Crystal; Symmetry; System; Method; Remark; log₁₀ of the lithium self-diffusion coefficient (or its upper limit) from molecular dynamics with a universal machine-learning potential at 800 K with 2% of Li sites vacant [cm²/s]; log10 partial ionic conductivity of lithium at 800 K with 2% of Li sites unoccupied (MD with a universal ML force field, value or upper bound) [S/cm]
Li7Si2O6(AsO4); Cm, #8; element: Li, temperature: 800, vacancies: 2; PET-MAD, by classical dynamics; an upper limit; -6.91; -1.79
RbLi3TiO4; P-1, #2; element: Li, temperature: 800, vacancies: 2; PET-MAD, by classical dynamics; an upper limit; -7.43; -2.63